Computed values

Within r2SCAN-D4/SMD//B3LYP-D4, the aqueous cleavage of the Si-H bond of Si(OSiH3)(SiH3)2-H (a cluster model of silicon's native oxide) by F⁻ with NH4⁺ (3 further explicit waters, etchant at 1 mol/L, its parts already together, associative path) (remark: this method missed its lab check; no saddle was found, so a constrained structure stands in for it) is found to have a Gibbs energy of the first transition state relative to the separated reactants (Si-F forms, 25 °C) of 56.0 kJ/mol.
Within ωB97M-V/SMD//B3LYP-D4, the aqueous cleavage of the Si-N bond of the silicon-rich nitride cluster model Si(SiH3)2(NH2)-NHSiH3 by H3PO4 (3 additional explicit H₂O, etchant at 1 mol L⁻¹, associative reaction path) (remark: this method missed its lab check; no saddle was found, so a constrained structure stands in for it) is found to have a Gibbs energy of the first transition state relative to the separated reactants (Si-O forms, 25 °C) of 19.1 kJ/mol and a Gibbs energy of the third transition state relative to the separated reactants (Si-N breaks, 25 °C) of -9.8 kJ/mol.
Ge(SiH3)2(OH)-SiH3 + NH4⁺/F⁻ (aqueous Ge–Si cleavage, SiGe cluster model) (microsolvated by 3 additional H2O, c(preassociated etchant) = 1 mol/L, direct path without an adduct) was studied in r2SCAN-D4/SMD//B3LYP-D4 (remark: this method missed its lab check; no saddle was found, so a constrained structure stands in for it), where its Gibbs energy of the first transition state relative to the separated reactants (Ge-F forms and Ge-Si breaks, 25 °C) equals 147.0 kJ/mol.
Within ωB97M-V/C-PCM//B3LYP-D4, attack of H2O2 on the oxidized zirconium nitride surface model Zr(OH)3-NHZr(OH)3 in water that cleaves Zr–N and leaves O–O intact (3 additional explicit water molecules, 1 M etchant, pathway in which the metal first binds the incoming group) (remark: this method missed its lab check; includes the metal's uptake of water; the metal may hold too few waters; forms with a further bridge, which can be much lower, were left out) is found to have a Gibbs energy of the first transition state relative to the separated reactants (Zr-O forms, 25 °C) of -172.6 kJ/mol, a Gibbs energy of the second transition state relative to the separated reactants (H transfer, 25 °C) of -171.1 kJ/mol and a Gibbs energy of the third intermediate relative to the separated reactants (with the bond whole and a new group other than water on the metal, 25 °C) of -230.3 kJ/mol.